We ran PBEsol on TaMoCo<sub>4</sub> in No. 164 (remark: doubtful: the cells may be in different spin or electronic states, so their differences needn't come from the stated change) and found that its polycrystalline Young's modulus (Hill) is 319.8 GPa.